DFT results

* VTaWC3 (No. 156): DFT-PBEsol mass per unit volume 12.47 g/cc, average nearest-neighbor distance 2.141 angstrom, a 3.057 angstrom, c 7.433 angstrom, mean W-site bond distance (CN = 6) 2.166 angstrom